[DFT (PBEsol)] diffusion of the pair of substitutional Cu and a vacancy on Al sites in bulk Al3Sc (remark: the same calculation in r2SCAN missed its lab check): activation barrier for migration = 1.16 eV
[r²SCAN with a full core hole] amorphous In-Ga-Zn-O (In:Ga:Zn = 1:2:1), O atom (neighbours Ga at 1.81 Å (which has 4 O), Zn at 2.01 Å (4 O), Zn at 2.06 Å (5 O), In at 2.24 Å (7 O)), defect-free, melt-quenched sample 5, broadened by 1 eV, energy scale aligned to the experimental peak of ZnO (remark: such values missed their lab check; a learned potential made the glass): O K-edge absorption onset at a cross section of 0.25 Mb = 532.26 eV, O K-edge XAS centroid (528–548 eV) = 538.82 eV, oxygen K-edge absorption peak energy (1st of 3 peaks) = 533.4 eV, position of the 2nd of 3 oxygen K-edge absorption peaks = 536.1 eV, O K-edge absorption peak energy (3rd of 3 peaks) = 539.6 eV
[HISS] O-decorated V_N near the interface between Si3N4 and the polar GaN surfaces, depth 1.2 Å in a-Si3N4 from interface 1 with the Ga face (0001) of GaN (remark: one site in one model; not checked against measurements): dissociation energy for release of a free O atom, defect charge q = +1 in both initial and final states = 9.07 eV, Eb vs. free O atom (EF = EV of GaN, positive when bound) = 6.56 eV, energy cost of removing the bound O as a free atom with EF at mid-gap of GaN = 9.07 eV, O binding energy relative to the gas-phase atom (positive when bound, electron chemical potential at the GaN CBM) = 7.47 eV
[r²SCAN-D4/SMD//B3LYP-D4 with no outer waters] the aqueous conversion of [Fe(C2H7O7P2)(H2O)5]⁺ (octahedral, quintet, ligand bound by 1 phosphoryl O, protonated at alcohol O and phosphoryl O ×3) to [Fe(C2H7O7P2)(H2O)4]⁺ (octahedral, quintet, ligand bound by 2 phosphoryl O, protonated at alcohol O and phosphoryl O ×3), balanced by liquid water; ligand, in any protonation state: 1-hydroxyethane-1,1-diphosphonate (remark: not checked against measurements): standard Gibbs free energy change at 25 °C = -5.1 kJ mol⁻¹
[r2SCAN meta-GGA] interstitial Ag atom in OSG (SiCOH) with two methyl groups per three Si atoms, charge state 0, averaged over cells (remark: the glass is a bond-switching model): atoms-in-molecules charge of Ag in the pre-migration state = 0.08 e, M_tot at the migration IS = 1 μB, closest-atom distance from Ag at the starting site for migration = 2.80 angstrom, E_strain of the glass (initial state of migration) = 0.01 eV
[DD-PBE0 on HSE06 geometries] HfZrO4 (Pc), La on Hf's site next to Mg on Hf's site, polar orthorhombic phase, Hf and Zr in alternate (001) planes, charge 0, spin 1/2, about C1 symmetry (remark: a lower, rearranged state exists): total net spin on hafnium atoms = -0.01 electrons, total net spin on lanthanum atoms = 0.00 electrons, total net spin on magnesium atoms = 0.00 electrons, total net spin on oxygen atoms = 1.03 electrons, total net spin on zirconium atoms = -0.02 electrons
[r2SCAN meta-GGA] regular interfacial Si-N bond at polar 4H-SiC faces covered by nitrided SiO2, 0.3 Å into the amorphous SiO2 from interface 1, the Si face, (0001), of 4H-SiC against nitrided SiO2, total charge 0, reaction: Si-N + HF → Si-F + H-N (remark: one path at one site in one model; an end point may not be fully relaxed; more than one step, with one saddle converged; not checked against measurements): transition-state energy relative to the isolated neutral site and gas-phase HF = 1.68 eV
[r²SCAN+rVV10] vitreous La2Si2O7, one Kr atom (remark: not checked against measurements; a learned potential made the glass; in some cells counted from a lower form of the glass): insertion energy at the most favorable site (from the gas phase, negative when bound, median across 5 cells) = 0.37 eV, median of the minimum-energy-site solution energies of 5 cells (ZPVE included, free gas as reference, negative means bound) = 0.39 eV
[HSE06 on r²SCAN geometries] amorphous indium gallium oxide with an atomic In:Ga ratio of 2:1, In atom (bonded to 5 O; 3.22 Å from the defect) at interstitial H (charge -1; as a hydroxyl; nearest metals In at 2.8 Å, In at 2.8 Å, In at 3.0 Å, In at 3.0 Å and In at 3.2 Å) (remark: such values missed their lab check, which had only other elements; a learned potential made the glass; metals trap two of the electrons, and in HSE06 such forms are almost never as stable as charge +1; includes a lasting rearrangement of the glass): QCC C_Q for In-115 = -299 MHz
[PBE0-D3(BJ)/SMD//B3LYP-D4] the aqueous cleavage of the Si-Ge bond of SiH3-GeH3 (a cluster model of SiGe) by water (helped by NH3), 3 further explicit waters, etchant at 1 mol/L, direct path with no adduct (remark: this method missed its lab check; the change with temperature is unreliable; ωB97M-V's barriers for Ge and SiGe are far above those from measured etch rates): log₁₀(k_TST/s⁻¹) per bond (80 °C, [etchant] = 1 M) = 2.0
[r²SCAN+rVV10] HfS2 (P-3m1), 1T polytype, in tension along [2-1-10], other stresses relaxed (remark: past the first instability in r2SCAN+rVV10): σ_true at 25.6% tensile strain = 20.2 GPa
[DFT (PBEsol)] (Bi, Sc) co-substituted perovskite BaTiO3 (2 Bi on Ba sites and 2 Sc on Ti sites per 8 formula units), one special quasirandom structure, relaxed to σ = 0, space group Cm, pseudocubic a ≤ b ≤ c, single-domain, T = 0 K, constant strain (remark: the same calculation in r2SCAN+rVV10 missed its lab check; the field probably drives it into or near another form; the cell is polar, so this may be a frozen ferroelectric's response): relative permittivity εr in the b direction from the D–E chord between ±1 MV/cm = 107, ΔPb at 1 MV/cm (stiffer polarity) = 5.39 μC/cm², volumetric capacitive energy density at 1 MV cm⁻¹ along b, for the field sign giving the smaller induced polarization = 2.60 J/cm³, electric-field-induced polarisation under 1 MV/cm in the more polarisable sense of the b axis = 13.46 μC/cm², stored energy density U under an electric field of 1 MV/cm in the more polarizable sense along b = 6.43 J/cm³
[LAK on r²SCAN geometries] Sc-substituted InGaZnO4 (R3m, 11.1% of the In sublattice, 1.4×10²¹ cm⁻³), gallium and zinc occupying different crystal layers, neutral dopant superlattice, r2SCAN cell parameters of the undoped host, SOC excluded (remark: not checked against measurements): root-mean-square matrix element for electron scattering by dopants, multiplied by the cell volume, at wavevector transfer 0.73 Å⁻¹ and 1.51 eV from the band edge = 42 eV Å³
[r²SCAN on HSE06 geometries] theta-Al2O3 (C2/m), Si on Al's site next to Si on Al's site, charge +1, spin 1/2, on the Al site with 4 O at a mean 1.77 Å and the Al site with 4 O at a mean 1.77 Å, about Cs symmetry, nucleus: Si with 4 O at 1.67 to 1.73 Å, part of the defect and with the most spin, mean of 2 alike (remark: this charge is never the stable one; the isotropic part lacks core polarization): ²⁹Si Fermi contact term = -311 MHz, A_dip(²⁹Si) (A∥ = A_iso + 2A_dip) = -26.1 MHz
[r²SCAN+rVV10] O3(ads) on clean Ru(10-10), molecular adsorption, coverage 1.09 nm⁻² (remark: at best metastable, as a reacted form is lower in r2SCAN+rVV10): shortest adsorbate–surface O–Ru distance = 1.89 angstrom, largest adsorption-induced change in O-O bond length = 0.149 angstrom
[PBEsol ΔSCF on HSE06 geometries] ZrO2/SiO2 on Si(001), Si atom (bonded to 2 O at 1.63 to 1.64 Å and 2 Si at 2.32 to 2.36 Å; 5.8 Å from the defect's centre; 0.5 Å into the Si from the Si/SiO2 interface at the channel's upper face) at interstitial H (charge -1; 2.8 Å into the amorphous SiO2 from the Si/SiO2 interface at the channel's upper face) in a stack (remark: atoms' shifts narrowly missed their lab check; one small model of the interface; atoms move off their sites; the frozen core made Si's shifts 12% too large in test molecules): Si 2p binding energy minus its mean over interior atoms of the silicon without the defect = 1.48 eV, initial-state (IS) core-level shift ΔEIS of Si 2p, with the mean binding energy inside the defect-free silicon taken as zero = 0.78 eV, Si 2p final-state shift, referenced to the mean peak position in the interior of the pristine Si = 0.70 eV
[ωB97M-V/SMD//B3LYP-D4] Si-O hydrolysis step in acidic wet etching of SiO2 (modeled by the Si(OH)F2-OSiH3 cluster) with aqueous H3O⁺, 6 additional explicit water molecules, 1 M etchant, associative mechanism (remark: this method missed its lab check; probably too high, as the hydronium must stay beside the bond): ΔE‡_elec(gas) contribution to ΔG‡ (25 °C) = 81.5 kJ mol⁻¹, contribution of implicit solvation to the free energy of activation at 25 °C = -94.7 kJ mol⁻¹, ΔZPVE term in ΔG‡ (25 °C) = 9.5 kJ mol⁻¹, thermal enthalpy correction to ΔG‡ (excluding ZPE) at 25 °C = -7.6 kJ mol⁻¹, entropy correction (-TΔS) to the Gibbs activation energy at 25 °C = 71.2 kJ mol⁻¹
[r²SCAN on r²SCAN+rVV10 geometries] freestanding anatase-phase (I41/amd) TiO2 nanosheet with (101) faces and 6 cation layers, bare 2×1 supercell of 39 Å² with 2 Dy substituting for Ti and 1 O vacancy, dopants in cation layer 2 from the surface (remark: the same calculation in r2SCAN+rVV10 missed its lab check): energy change on moving Dy from the film's middle to the site, negative if favorable = -0.198 eV per Dy
[transition-state theory on HSE06-D3(BJ)//r²SCAN+rVV10] a-Ta2O5 surface, OH coverage 4.7 nm⁻², reaction O-H* + O-Ti(OiPr)3* → (O)2Ti(OiPr)2* + iPrOH (later ligand exchange; following O-H* + Ti(OiPr)4 → O-Ti(OiPr)3* + iPrOH; the grafted Ti is bonded to two O and one OH of the surface), 1.27 nm² slab cell (remark: r2SCAN+rVV10 missed its lab check on barriers; one patch of a glass that a learned potential made; the products lie above the transition state): lg(k/s⁻¹), path start → TS, at 100 °C = 10.7, lg(k/s⁻¹), path start → TS, at 200 °C = 11.0, lg(k/s⁻¹), path start → TS, at 300 °C = 11.3, lg(k/s⁻¹), path start → TS, at 400 °C = 11.5
[r²SCAN + T-matrix] C (Fd-3m), Ca on C's site, charge -2 (remark: not checked against measurements): lowest phonon resonance frequency (sharp or broad resonance) in the scattering phase shifts = 4.2 THz
[DD-PBE0 on HSE06 geometries] bixbyite In2O3 (Ia-3), Mo on In's site, charge +1, spin 1, on the In site with 6 O at a mean 2.19 Å, about C2 symmetry, nucleus: Mo with 6 O at 2.01 to 2.16 Å, part of the defect and with the most spin (remark: not checked against measurements): ⁹⁵Mo quadrupolar coupling constant CQ = 7.51 MHz
[r²SCAN on r²SCAN+rVV10 geometries] bare hexagonal La2O3(0001), surface O atom (bonded to 4 La; 0.9 Å below the adsorbate-free surface's top heavy atom) beside reacted HBr (split into Br (on La) and H (on O)), coverage 0.83 per nm² (remark: other products may be lower; a little less sure, as it converged slowly): final-state partial charge on O from Bader analysis, including the charge of the core hole = -0.85 e
[G0W0@ωB97X-D3(BJ)//ωB97X-D3(BJ)] gaseous Rh(hfac)(CO)2, name: dicarbonyl(hexafluoroacetylacetonato)rhodium (remark: not checked against measurements): EB of occupied level 13 (numbered from the HOMO, degenerate levels grouped) = 16.1 eV, EB of occupied level 14 (numbered from the HOMO, degenerate levels grouped) = 16.1 eV, EB of occupied level 15 (numbered from the HOMO, degenerate levels grouped) = 16.2 eV, EB of occupied level 16 (numbered from the HOMO, degenerate levels grouped) = 16.8 eV, EB of occupied level 17 (numbered from the HOMO, degenerate levels grouped) = 17.0 eV, EB of occupied level 18 (numbered from the HOMO, degenerate levels grouped) = 17.0 eV
[harmonic transition-state theory on RPBE//rev-vdW-DF2] the reaction cyclo[CH2CH2CH2CH2CH2]* → cyclo[CH2CH2CH2CH2CH]* + H* on Al/Cu-terminated θ-CuAl2(101) (remark: the reactant is unbound in this method, so this means little): log₁₀ of the forward rate constant kf (s⁻¹) at 200 °C = -4.6, log₁₀ of the forward rate constant kf (s⁻¹) at 300 °C = -1.7, log₁₀ of the forward rate constant kf (s⁻¹) at 400 °C = 0.3
[r²SCAN on r²SCAN+rVV10 geometries] freestanding ZrO2 membrane with (010) faces and 6 cation layers, derived from the monoclinic P21/c polymorph, top and bottom surfaces each with 1 × (3 O exchanged for 2 N) per 27 Å² cell (remark: not checked against measurements): surface formation energy (mean of both faces, relative to the crystal and free NH3 and H2O at 0 K) = 4.91 J m⁻², E_rel w.r.t. bulk monoclinic P21/c, NH3(g) and H2O(g) at 0 K = 1369.4 meV per cation, net energy cost per swap of 3 O in the bare film for 2 N, supplied by NH3 with loss of H2O (negative if downhill) = 5.895 eV
[r2SCAN meta-GGA] NbN (P-6m2), interstitial Pd (Pd_i) diffusion: net Bader charge of the Pd atom in the transition state = -0.25 e, local magnetic moment on Pd in the transition state = 0 μB, relaxation volume ΔV_rel at the transition state = 27.9 Å³, shortest Pd–N separation in the transition-state geometry = 1.93 angstrom, shortest Pd–Nb separation in the transition-state geometry = 2.30 angstrom
[HSE06 hybrid DFT] rutile SnO2, N-Sb pair (NO–SbSn), charge +1, spin 1/2, about Cs symmetry, nucleus: Sn with 5 O at 2.04 to 2.13 Å and 1 N at 2.14 Å, 2.14 Å from the atom with the most spin (remark: the isotropic part lacks core polarization): isotropic component of the tin-119 hyperfine tensor = 309 MHz, axial component b of the tin-119 hyperfine tensor (A∥ = A_iso + 2b) = 9.63 MHz
[optB88-vdW//rev-vdW-DF2] Si3H8* + Cl* → SiH3SiH2SiH2* + HCl* reaction on Ni/Si-terminated NiSi(111) predosed to 6.9 Cl per nm², simulation cell of 1.16 nm² in the surface plane (remark: the same calculation in rev-vdW-DF2 missed its lab check on clean surfaces' barriers; the surface itself rearranges; it binds differently on the clean surface): coverage-induced shift of the transition-state energy from its clean-surface value, both relative to the gas phase = 0.95 eV
[LAK on r²SCAN geometries] amorphous In-Ga-Zn-O (In:Ga:Zn = 1:4:1), O atom (bonded to 1 In and 2 Ga; 3.64 Å from the defect) at interstitial H (charge -1; as a hydroxyl; nearest metals Ga at 2.4 Å, Ga at 2.4 Å, Ga at 2.5 Å, In at 2.6 Å and Ga at 2.8 Å) (remark: such values missed their lab check; a learned potential made the glass; metals trap two of the electrons, and in HSE06 such forms are almost never as stable as charge +1; includes a lasting rearrangement of the glass): nuclear quadrupole coupling constant C_Q of ¹⁷O = 5.48 MHz
[DD-r²SCAN] o-HfO2 (Pca21), La-vacancy pair (LaHf–VO), ground-state configuration in each charge state (remark: the supercell may bias an open shell's anisotropy; not checked against measurements): slope of the defect formation energy versus biaxial strain in the (001) plane (tensile positive) for charge state 0 = -160 meV/%, formation energy change per unit tensile strain under [100] uniaxial stress, defect charge 0 = -55 meV/%
[HSE06 hybrid DFT] V_O in amorphous In-W-Zn-O (In:W:Zn = 3:1:2 at. ratio), mean over 4 sampled sites, local environment of O: 2 In + 2 Zn (remark: a learned potential made the glass; not checked against measurements; the RPA puts such levels lower in energy; single trapped electrons weren't searched, and may be lower in hybrids; at some sites another trap is over 1 eV lower): E_CBM − E(+2/0) with both charge states at the same site = 0.33 eV
[ωB97X-D3(BJ)] gas-phase oxidative addition Ir(hfac)(CO)2 + CH3OH -> IrH(CH3O)(hfac)(CO)2 (hfac = hexafluoroacetylacetonate), hfac: hexafluoroacetylacetonate: 298 K reaction entropy at 1 bar = -171.2 J/(mol K), vibrational zero-point term in ΔrH = 0.3 kJ mol⁻¹